Calculated properties

compound; space group; case; method; theoretical band gap [eV]; measured
Nb4W2RhCu; R-3m; -; hybrid DFT (HSE06); 0.00; -
PdAuAg2Sn6; P2; +1.6% uniaxial strain along [100]; DFT (LDA); 0.00; -
ZnAl2O4 spinel; Fd-3m; -; mTASK; 6.08; -
Sc2O; P-3m1, trigonal; -; DFT-PBEsol; 0.00; -
GeSn6C; R3m, rhombohedral; under an applied pressure of 8 GPa; hybrid DFT (HSE06); 0.00; -
Sn2CaBaO6; R32, rhombohedral; -; LC-ωPBE; 8.86; -
Mn2PdNi6; C2/m; -; MS1; 0.00; -
PbCa3Se4; Imma, orthorhombic; -; hybrid DFT (HSE06); 2.17; -
Hf2Cu2SnSiAs2; P-4m2; -; HISS; 0.00; -
NbPt3S8; P-3m1; -; DFT (LDA); 0.00; -
Pb2Sn4BeCdTe8; Fmmm; -; hybrid DFT (HSE06); 0.00; -
anti-CdI2-type Ta2C; -; (10-10) in-plane biaxial strain of -4.5%, no out-of-plane cell relaxation; v2-sregTM; 0.00; unstrained Ta2C (P-3m1): band gap 0 eV (a metal, no gap)
Mn6Te5S; R3; -0.8% uniaxial strain along [11-20]; HISS; 1.92; -
Be2KF5; C2, monoclinic; +0.5% [001] uniaxial strain; hybrid DFT (HSE06); 9.46; -
C8H8O2Se2; P-1; -; DFT (r2SCAN); 1.24; -
ScICl; C2/m, monoclinic; -; r²SCAN+D3(BJ); 0.00; -